Q: What does GGA-PBEsol give for ordered Hf₀.₅Ti₀.₅ in P3̄m1, no. 164 (2 + 2 superlattice)?
A: The ρλ product along [001] is 15.96 10⁻¹⁶ Ω m².

Task: estimate the LAK result for γ-TiAl in P4/mmm (1 + 1 superlattice).
Answer: ρλ product along [001] 10.83 10⁻¹⁶ Ω m²